r²SCAN+rVV10 predicts that hexagonal CsLuSe2 (P63/mmc, #194) has an electron mass m* in the basal (ab) plane of 0.42 m_0 and an electron effective mass along [001] of 0.52 m_0.